First-principles data

| compound | system | method | remark | min. d(O–Ti), adsorbate O to surface Ti [Å] | min. d(C–O), adsorbate C to surface O [Å] |
|---|---|---|---|---|---|
| acetylacetone (enol) adsorbed on bare tetragonal SrTiO3(001), TiO2-ended | not dissociated, surface concentration 0.83E14 cm-2 | r2SCAN+rVV10 | the real surface's reconstruction is left out; at best metastable, as a reacted form is lower in r2SCAN+rVV10 | 1.92 | 1.45 |